First-principles data

- VPd5Au2 in I4/mmm, (100) surface, 5.9 Å film: HSE06 magnetic moment 0.22 μB/atom
- L12 VPt$_3$: PBEsol+DMFT highest long-lived on-site d-electron moment in the paramagnetic (PM) phase 1.366 μB, max. instantaneous d moment 2.221 μB